Within PET-OMat-S (machine-learned potential), the neutral Se_{S} defect (site 2 of 7) in W3NbS7Se in P3m1, trigonal (36-atom supercell, referenced to the pure elements) (remark: doubtful: it includes the strain energy of another functional's geometry) is found to have a defect formation enthalpy ΔH_f of 0.4 eV.
Within PBE, the neutral V_{Co} defect in B20 CoSi (32-atom supercell, Co-rich conditions) is found to have a defect formation enthalpy ΔH_f of 1.4 eV.